Simulation summary

[DFT-r2SCAN] Ga-Zn-O in the amorphous phase (Ga:Zn at. ratio 1:2), Zn atom (bonded to 4 O; to 3 O without the defect; 2.59 Å from the defect) at an O vacancy with one H 2.1 Å away (charge +1; as H on metal; the missing O was bonded to 3 Ga; the metals nearest to the vacant site are Ga at 1.9 Å, Ga at 2.2 Å, Ga at 2.4 Å, Zn at 2.6 Å and Zn at 2.7 Å) (remark: such values missed their lab check; a learned potential made the glass): quadrupole coupling C_Q of ⁶⁷Zn = 34.7 MHz, field-gradient asymmetry η = 0.34